Crystal; Space group; Case; Method; Remark; Surface energy [J/m²]
Ru8PdZn7Sb8(311); #225; -; r²SCAN+rVV10; -; 1.70
AgInGeS4(100); #82; -; DFT (r2SCAN); -; 0.43
AgPN2(213); #122; -; DFT (r2SCAN); may be polar; 1.64
Sr11CaGdBi11Cu12S36(011); #6; -; DFT (r2SCAN); -; 0.40
BiRuS(010); #7; -; DFT (r2SCAN); -; 0.85
Sr2La2Mg2TaSbO12(001); #1; -; DFT (r2SCAN); -; 1.35
NiB; Cmcm; (130) surface, no spin; RPBE; -; 1.54
Ti4CuO2(20-21); #194; -; DFT (r2SCAN); perhaps lowered by a distortion; 1.81
CsGaSe2-mC64(001); -; -; r²SCAN+rVV10; -; 0.27
Zr6CuAu2; Fmmm; (100) surface; DFT (r2SCAN); -; 1.82
magnesium metasilicate(100); #2; -; DFT (r2SCAN); -; 0.64
HgBe3I6(10-10); #148; -; r²SCAN+rVV10; -; 0.20
Ba3CaLa2Fe6O16(001); #99; -; r²SCAN+U; may be polar; 1.23
Ba2ZnWO6; Fm-3m; (111) surface; DFT (r2SCAN); -; 0.97
K4ZnO3; P-1; (1-10) surface; DFT (r2SCAN); -; 0.39
Ta4Rh9Pt7(021); #6; -; DFT (r2SCAN); -; 2.45
V2Re(12-32); #164; -; DFT (r2SCAN); -; 3.56
PdSbO4(100); #109; -; DFT (r2SCAN); -; 0.86
Er4WN4(112); #129; -; DFT (r2SCAN); -; 1.59
full-Heusler Ru2TaGa(331); -; -; r²SCAN+rVV10; -; 3.33
Mo2IrPt; Pmma; (001) surface; DFT (r2SCAN); -; 2.28
Ca4Ga6O12(O2); #160; (13-41) surface; DFT (r2SCAN); may be polar; 1.29
RaSrTa2O7(001); #71; -; DFT (r2SCAN); -; 0.68
Ba2In2O5; Ima2; (010) surface; DFT (r2SCAN); -; 1.01
K8Hg3CdTe4(221); #221; -; r²SCAN+rVV10; -; 0.32
ThPt3(110); #221; -; DFT (r2SCAN); -; 1.57
Rh3In5SiTe(131); #42; -; DFT-PBEsol; -; 1.04
Ta4GeC3(10-12); #194; -; DFT (r2SCAN); -; 2.14
Ba3SnS(001); #62; -; r²SCAN+rVV10; -; 0.55
Li2V4O11(100); #12; -; r²SCAN+U+rVV10; -; 0.30
Mg3Ni2; P21/m; (100) surface, no spin; DFT (r2SCAN); -; 0.83
TaVO5(100); #13; -; r²SCAN+U+rVV10; -; 0.75